| Formula | Symmetry | System | Method | Remark | Result |
|---|---|---|---|---|---|
| amorphous oxide with a metal composition of In:Ga:Zn = 5:1:3 | - | O atom (bonded to 2 In and 2 Zn; 2.70 Å from the defect) at interstitial H (charge -1; as H on metal; nearest metals In at 1.8 Å, In at 1.9 Å, Zn at 2.7 Å, Zn at 3.4 Å and In at 3.4 Å) | r2SCAN | such values missed their lab check; a learned potential made the glass; usually not the lowest form at this charge; includes a lasting rearrangement of the glass | ¹⁷O NMR quadrupolar coupling parameter C_Q 2.79 MHz; electric-field-gradient (EFG) asymmetry η 0.78 |
| alpha-Al<sub>2</sub>O<sub>3</sub> | #167 | Ga substitutional on Al complexed with a Ge substitutional on Al, charge +1, atom: Ge with 6 O at 1.86 to 1.95 Å, part of the defect | PBEsol ΔSCF on r2SCAN geometries | such values missed their lab check | Ge 2p core-level binding energy shift relative to substitutional Ge on the Al site in charge state +1 -0.06 eV |
| HfZrO<sub>4</sub> | #7 | C substitutional on O complexed with a Ga substitutional on Hf, polar orthorhombic phase, Hf and Zr in alternate (001) planes, charge +3, at a 3-fold site of O, C1 symmetry, atom: the defect's C, with 3 O, 1 Ga, 1 Hf and 1 Zr as neighbours | r2SCAN | the structure may be metastable in r2SCAN | largest principal self-force constant with all other atoms frozen 47.5 eV/Å²; on-site IFC (intermediate axis, other atoms fixed) 29.1 eV/Å²; self-force constant along the softest principal axis with the rest of the lattice frozen 25.4 eV/Å² |
| baddeleyite-type HfO<sub>2</sub> | - | La substitutional on Hf complexed with a S substitutional on O, charge -1, on the O site with 3 Hf at 2.04 to 2.14 Å, atom: S with 4 Hf at 2.40 to 3.21 Å, 9 O at 2.64 to 3.08 Å and 1 La at 2.76 Å, part of the defect | r2SCAN | - | ground-state q<sub>Bader</sub>(S) -1.15 e |
| gaseous VCp2 | - | name: bis(cyclopentadienyl)vanadium | binary-encounter-Bethe (BEB) theory on G0W0 levels//ωB97X-D3(BJ) | not checked against measurements | peak electron-impact total ionization cross section (TICS) 29.1 Å²; peak position of the electron-impact ionization cross section 72 eV |
| InGaZnO<sub>4</sub> | #10 | Hf substitutional on In complexed with interstitial F, ordered cation arrangement, at the In site with 6 O nearest neighbours, mean distance 2.19 Å, net magnetization 1 μB in charge state +1 and 0 μB in charge state 0, metastable structure in charge state +1 | HISS | such values missed their lab check | vertical PL energy, conduction band electron captured by the defect at q = +1 0.58 eV; vertical optical ionization energy, hole to the valence band, initial charge state +1 3.46 eV |
| wurtzite GaN | - | B substitutional on Ga complexed with a native N interstitial, charge +2, Cs symmetry, local vibrational mode: the 6th highest of 11, mostly of atoms other than the defect's N and B, in a phonon gap | r2SCAN | its lab check passed, but had no case like this | harmonic frequency ω 520 cm-1 |
| amorphous oxide with a metal composition of In:Ga:Zn = 1:3:2 | - | O atom (bonded to 2 Ga and 2 Zn; 3.63 Å from the defect) at interstitial H (charge +1; as a hydroxyl; nearest metals Ga at 2.5 Å, Ga at 2.5 Å, Ga at 3.3 Å, Zn at 3.4 Å and Ga at 3.5 Å) | r2SCAN | such values missed their lab check; a learned potential made the glass | ¹⁷O NMR quadrupolar coupling parameter C_Q 2.90 MHz; electric-field-gradient (EFG) asymmetry η 0.74 |
| rhombohedral Bi2Te3 | R-3m | Er on Bi's site, with the pure elements as reservoirs | r2SCAN+rVV10 with HSE06 band edges | the guest's 4f shell is frozen; not checked against measurements | formation energy (E<sub>F</sub> = E<sub>g</sub>/2) -3.19 eV; most stable charge state with the Fermi level at midgap 0.00 e |
| S at the (21-31) TB in hcp Ru | - | solute coverage of one atom per 0.93 nm² | r2SCAN | this method missed its lab check | ΔE<sub>seg</sub> for the most stable segregation site, bulk Ru substitutional reference (negative = attractive) -2.42 eV |
| wurtzite ZnO | P63mc | N on O's site next to S on O's site, charge +2, spin 1/2, about C1 symmetry, nucleus: O with 4 Zn at 1.95 to 2.00 Å, 3.85 Å from the atom with the most spin | r2SCAN on HSE06 geometries | - | ¹⁷O quadrupole coupling constant -0.99 MHz; N↑ − N↓ in the atom's Voronoi cell 0.048 electrons |
| gaseous ZnH(vinyl) | - | name: hydrido(vinyl)zinc | G0W0@ωB97X-D3(BJ)//ωB97X-D3(BJ) | not checked against measurements | binding energy of occupied level 8, counted from the highest, with levels of like energy grouped 23.9 eV |
| MgZn<sub>3</sub>Se<sub>4</sub> | #215 | Mo substitutional on Mg, ordered phase of the alloy | r2SCAN with HSE06 band edges | less sure for a partly filled d or f shell; a charge may not be stable; the host's gap may be too narrow | E(−1/0) - E<sub>VBM</sub> 2.58 eV; E<sub>CBM</sub> - E(−1/0) 0.06 eV |
| 4H-SiC | - | F substitutional on C complexed with a Sc substitutional on Si, 4H polytype, charge -1, spin 1/2, on the hexagonal site of Si and the quasi-cubic site of C, about Cs symmetry, nucleus: C with 4 Si at 1.88 to 1.94 Å, 3.46 Å from the atom with the most spin, mean of 2 alike | DD-PBE0 on HSE06 geometries | - | A<sub>iso</sub>(¹³C) 40.0 MHz; b(¹³C) (where A∥ = a + 2b) 3.38 MHz; N↑ − N↓ in the atom's Voronoi cell 0.046 electrons |
| oxygen interstitial near the interface between monoclinic ZrO<sub>2</sub>(001) and amorphous SiO<sub>2</sub> | - | 2.4 Å into the monoclinic ZrO2 from interface 1, bonded to 1 O at charge +2, bonded to 1 Si + 1 Zr at charge -2, Fermi level at the VBM of monoclinic ZrO2, against O2 molecules | HSE06 | one site in one model; the defect moves or rebonds away from this site; not checked against measurements | formation energy of the +1 charge state -0.14 eV; formation energy of the 0 charge state 0.93 eV; formation energy of the -1 charge state 3.42 eV; formation energy of the -2 charge state 5.43 eV |
| initially bare Rh(111), after adsorbing 4.0 O per nm² | - | 0.75 nm² cell | r2SCAN+rVV10 | from a provisional projection; r2SCAN+rVV10's magnetism here may be an artefact | bond-averaged O–Rh ICOHP for added O with 3-fold Rh coordination in an fcc hollow -3.33 eV; average ICOBI(O–Rh) (added O at fcc site, bound to 3 Rh) 0.46 |
| amorphous In-Ga oxide (In:Ga = 1:2) | - | H atom (of a hydroxyl; nearest O at 0.971 and 2.37 Å; its O has Ga at 1.96 Å (which has 5 O), In at 2.23 Å (6 O)) at interstitial H (charge +1; as a hydroxyl; nearest metals Ga at 2.5 Å, Ga at 2.7 Å, Ga at 2.7 Å, In at 2.7 Å and Ga at 3.3 Å) | LAK on r2SCAN geometries | such values missed their lab check, which had only other elements; a learned potential made the glass | NQCC C_Q for ²H 0.281 MHz; electric-field-gradient (EFG) asymmetry η 0.06 |
| O vacancy near the interfaces of Al<sub>2</sub>O<sub>3</sub> over SiO<sub>2</sub> on Si(001) | - | interface no. 4, lower (001) face of Si/amorphous SiO<sub>2</sub>, 2.6 Å from the interface into the SiO<sub>2</sub>, site coordinated by 2 Si | HSE06 | one site in one model; the defect moves or rebonds away from this site; this method missed its lab check | effective correlation energy U for defect charge q = +1 -1.00 eV |
| H-decorated V_N near the interface between Si<sub>3</sub>N<sub>4</sub> and the polar GaN surfaces | - | interface 2, GaN (000-1) (N face)/amorphous Si<sub>3</sub>N<sub>4</sub>, d = 1.4 Å into the Si<sub>3</sub>N<sub>4</sub> | HSE06 | one site in one model | M<sub>tot</sub> (spin) for charge state 0 0.00 Bohr magnetons; closest-neighbor bond length of the H atom, to Si, charge state 0 1.472 Å; IAO atomic charge of H for the defect in charge state 0 -0.21 e |
| wurtzite AlN | - | Ga substitutional on Al complexed with an Al vacancy, net spin moment: 1 μB for charge -2, 0 μB for charge -3, metastable defect configuration for charge -2 | r2SCAN | such barriers missed their lab check, and real ones can be far lower | classical electron capture barrier at charge -2 from the configuration coordinate diagram 1.15 eV; Marcus barrier for conduction-band electron capture by the -2 charge state 1.62 eV |
| H at a regular Si–Si bond near the interface of SiO<sub>2</sub> on relaxed (unstrained) Si<sub>0.25</sub>Ge<sub>0.75</sub>(001) | - | within Si<sub>0.25</sub>Ge<sub>0.75</sub>, 0.7 Å from interface no. 2 | HSE06 | one site in one model | M<sub>tot</sub> (spin) for charge state 0 1 Bohr magnetons; closest-neighbor bond length of the H atom, to Si, charge state 0 1.499 Å; IAO atomic charge of H for the defect in charge state 0 -0.15 e; max. Hirshfeld spin per atom (Si, q = 0) 0.51 Bohr magnetons |
| Si-I | - | substitutional Au dopant complexed with a substitutional Sn dopant, spin magnetic moments of 2 and 1 μB in charge states +1 and 0, respectively | HISS | the spin is unsure; such values missed their lab check | vertical PL energy, conduction band electron captured by the defect at q = +1 0.80 eV; vertical optical ionization energy, electron to the conduction band, initial charge state 0 1.13 eV; vertical emission energy for radiative hole capture at charge state 0 0.29 eV; vertical optical ionization energy, hole to the valence band, initial charge state +1 0.62 eV |
| gas-phase ligand exchange Ti(N(CH3)2)3Cp + Zn(C2H5)2 → Ti(N(CH3)2)2(C2H5)Cp + Zn(N(CH3)2)(C2H5) | - | - | PBE0-D3(BJ)//ωB97X-D3(BJ) | not checked against measurements; part of the path wasn't followed, so the barrier may be higher | enthalpy of activation at 298 K measured from the separated reactants along the singlet path 74.1 kJ mol⁻¹ |
| Cl/Si<sub>0.5</sub>Ge<sub>0.5</sub>(100)-(2×1) at a coverage of 1 Cl per dimer atom | - | one impact of a neutral 50 eV Ar atom, polar angle 0°, aim 0.1 Å from highest Si, trajectory clearing Cl at 1.9 Å above the top by 0.64 Å and Si at the top by 0.10 Å, T<sub>slab</sub> = 0 K, depth origin at the host's highest atom, positive downward | r2SCAN molecular dynamics | the slab is thin for this impact; one trajectory, not a mean | instantaneous depth of the bombarding particle 34.1 fs into the trajectory -2.09 Å; instantaneous depth of the bombarding particle 58.4 fs into the trajectory -1.33 Å; instantaneous depth of the bombarding particle 92.4 fs into the trajectory -1.30 Å; instantaneous depth of the bombarding particle 174.7 fs into the trajectory -2.69 Å; instantaneous depth of the bombarding particle 221.2 fs into the trajectory -3.72 Å |